Simulation summary

1. unsupported 6-cation-layer HfO$_{2}$ (110) slab cleaved from the tetragonal P42/nmc phase, indices based on a 3.6 × 3.6 × 5.2 Å unit cell, bare surfaces, symmetry preserved: one-shot HSE06 on r2SCAN+rVV10 orbitals and geometries (remark: not checked against measurements; keeps its phase only while its symmetry is held; the k-mesh can miss a band edge) electron affinity measured from the bulk E$_{C}$ to the mean of the two surface vacuum levels 2.67 eV
2. substrate-free ZrO$_{2}$ film with a thickness of 6 cation layers, cut parallel to the (100) plane of the polar Pca21 crystal, polar axis ∥ c, 2 O_ads (peroxide)/26 Å² on each face: r2SCAN+rVV10 (remark: not checked against measurements; the k-mesh can miss a band edge) electron affinity measured from the bulk E$_{C}$ to the mean of the two surface vacuum levels 4.62 eV
3. substrate-free Hf$_{0.5}$Zr$_{0.5}$O$_{2}$ film with a thickness of 4 cation layers, cut parallel to the (011) plane of the polar Pca21 crystal, polar c axis, layer-by-layer Hf/Zr ordering, no adsorbates: one-shot HSE06 on r2SCAN+rVV10 orbitals and geometries (remark: not checked against measurements; it may have no barrier to the lower form; only metastable; the k-mesh can miss a band edge) EA (bulk band edge, positive polar face) 1.22 eV, electron affinity (EA) based on the bulk conduction band edge, on the face with negative polarisation charge 1.72 eV
4. free-standing α-Al$_{2}$O$_{3}$ in the corundum structure (R-3c, (01-12) slab, thickness = 8 cation layers), reference cell for hkl: 4.8 × 4.8 × 13.0 Å, adsorbate loading per face: 2 HF per 24 Å²: r2SCAN+rVV10 (remark: not checked against measurements; sensitive to the arrangement of H; the k-mesh can miss a band edge) electron affinity measured from the bulk E$_{C}$ to the mean of the two surface vacuum levels 2.66 eV
5. a free-standing (100) film of 5 cation layers cut from brookite (Pbca) TiO2, indexed on a 9.2 × 5.4 × 5.1 Å cell, bare: HSE06 on r2SCAN+rVV10 geometries (remark: not checked against measurements; the k-mesh can miss a band edge) electron affinity from the bulk band edge for the surface with the higher vacuum level 5.10 eV, electron affinity E$_{vac}$ − E$_{C}$ (bulk E$_{C}$, lower of the two faces' vacuum levels) 4.94 eV
6. free-standing (10-10) film of 3 cation layers cut from hexagonal (P-3m1) La2O3, bare slab, Miller indices for a 3.9 × 3.9 × 6.1 Å cell: HSE06 on r2SCAN+rVV10 geometries (remark: not checked against measurements; the k-mesh can miss a band edge) electron affinity measured from the bulk E$_{C}$ to the mean of the two surface vacuum levels 0.76 eV